DFT results

crystal & symmetry & theory & result \\
\hline
RuCu5Zn6 & Immm & r2SCAN & unscreened intraband plasma energy 5.32 eV; lowest bare plasma energy over all polarisations 4.15 eV; ħω of the lowest plasmon 13.48 eV; plasmonic quality factor −ε_1/ε_2 at 633 nm 0.82; α_s (opaque sample) 29 %; T_lum (film thickness 10 nm) 27 % \\
SbSnZr6 & #38 & r2SCAN & unscreened intraband plasma energy 2.83 eV; lowest bare plasma energy over all polarisations 2.38 eV; ħω of the lowest plasmon 16.60 eV; α_s (opaque sample) 43 %; T_lum (film thickness 10 nm) 22 %; spectral extent of optical hyperbolicity 0.00 eV \\
Pt9Sb2Sc & #123 & r2SCAN & unscreened intraband plasma energy 2.29 eV; lowest bare plasma energy over all polarisations 1.80 eV; ħω of the lowest plasmon 22.89 eV; α_s (opaque sample) 44 %; T_lum (film thickness 10 nm) 12 %; spectral extent of optical hyperbolicity 0.00 eV \\
Ge3PdY2 & #191 & r2SCAN & unscreened intraband plasma energy 3.29 eV; ħω of the lowest plasmon 15.09 eV; α_s (opaque sample) 50 %; T_lum (film thickness 10 nm) 21 %; spectral extent of optical hyperbolicity 0.00 eV; average interband contribution to Im(ε) in the 800–2500 nm range 17 \\
AuPd8Si2 & #71 & r2SCAN & unscreened intraband plasma energy 4.45 eV; lowest bare plasma energy over all polarisations 4.05 eV; plasmonic quality factor −ε_1/ε_2 at 633 nm 0.51; α_s (opaque sample) 34 %; T_lum (film thickness 10 nm) 26 %; spectral extent of optical hyperbolicity 0.00 eV \\
Rh2Se & Cmcm & r2SCAN+rVV10 & unscreened intraband plasma energy 2.67 eV; lowest bare plasma energy over all polarisations 0.80 eV; ħω of the lowest plasmon 16.60 eV; α_s (opaque sample) 41 %; T_lum (film thickness 10 nm) 18 %; spectral extent of optical hyperbolicity 0.00 eV \\
Ca3Ga7Ni4 & #12 & r2SCAN & unscreened intraband plasma energy 3.80 eV; lowest bare plasma energy over all polarisations 2.91 eV; ħω of the lowest plasmon 13.67 eV; plasmonic quality factor −ε_1/ε_2 at 633 nm 0.40; α_s (opaque sample) 35 %; T_lum (film thickness 10 nm) 24 % \\
Cu3Ti8Zn & #123 & r2SCAN & unscreened intraband plasma energy 2.84 eV; lowest bare plasma energy over all polarisations 2.10 eV; ħω of the lowest plasmon 15.53 eV; plasmonic quality factor −ε_1/ε_2 at 633 nm 0.00; α_s (opaque sample) 41 %; T_lum (film thickness 10 nm) 17 % \\
CaHTl & #129 & r2SCAN & unscreened intraband plasma energy 4.59 eV; lowest bare plasma energy over all polarisations 2.95 eV; ħω of the lowest plasmon 8.72 eV; α_s (opaque sample) 44 %; T_lum (film thickness 10 nm) 20 %; spectral extent of optical hyperbolicity 0.03 eV \\
CaSrZn & #129 & r2SCAN & unscreened intraband plasma energy 3.98 eV; lowest bare plasma energy over all polarisations 3.67 eV; ħω of the lowest plasmon 9.56 eV; plasmonic quality factor −ε_1/ε_2 at 633 nm 1.5; α_s (opaque sample) 32 %; T_lum (film thickness 10 nm) 56 % \\
CrMn2 & #164 & r2SCAN & unscreened intraband plasma energy 4.08 eV; lowest bare plasma energy over all polarisations 3.83 eV; ħω of the lowest plasmon 14.52 eV; α_s (opaque sample) 45 %; T_lum (film thickness 10 nm) 52 %; spectral extent of optical hyperbolicity 0.00 eV \\
CuGaPdZn & #216 & r2SCAN & unscreened intraband plasma energy 8.83 eV; ħω of the lowest plasmon 2.29 eV; transparency bandwidth above the plasmon resonance 0.00 eV; plasmonic quality factor −ε_1/ε_2 at 633 nm 5.9; α_s (opaque sample) 22 %; T_lum (film thickness 10 nm) 66 % \\
Al2Sr3Zn7 & #166 & r2SCAN & unscreened intraband plasma energy 4.48 eV; lowest bare plasma energy over all polarisations 4.06 eV; ħω of the lowest plasmon 11.85 eV; plasmonic quality factor −ε_1/ε_2 at 633 nm 0.76; α_s (opaque sample) 30 %; T_lum (film thickness 10 nm) 26 % \\
AlGaMg3 & #71 & r2SCAN & unscreened intraband plasma energy 5.30 eV; lowest bare plasma energy over all polarisations 4.31 eV; ħω of the lowest plasmon 12.83 eV; plasmonic quality factor −ε_1/ε_2 at 633 nm 0.74; α_s (opaque sample) 23 %; T_lum (film thickness 10 nm) 12 % \\
BLaNi2 & #180 & r2SCAN & unscreened intraband plasma energy 2.47 eV; lowest bare plasma energy over all polarisations 2.34 eV; ħω of the lowest plasmon 13.03 eV; plasmonic quality factor −ε_1/ε_2 at 633 nm 0.05; α_s (opaque sample) 42 %; T_lum (film thickness 10 nm) 18 % \\
AuBaPtSb2 & #11 & r2SCAN+rVV10 & unscreened intraband plasma energy 3.79 eV; lowest bare plasma energy over all polarisations 2.50 eV; ħω of the lowest plasmon 11.58 eV; α_s (opaque sample) 44 %; T_lum (film thickness 10 nm) 35 %; spectral extent of optical hyperbolicity 0.00 eV \\